Calculated properties

According to r2SCAN on r2SCAN+rVV10 geometries, intact adsorbed acetylacetone (enol) on aminated monoclinic HfO2(001), with 3.8 bridging NH2 and 3.8 bridging OH per nm² (coverage 0.95 per nm²) (remark: the surface is metastable, as it has a lower form; at best metastable, as a reacted form is lower) has a ΔVL on adsorption with respect to the adsorbate-free substrate of -0.95 eV.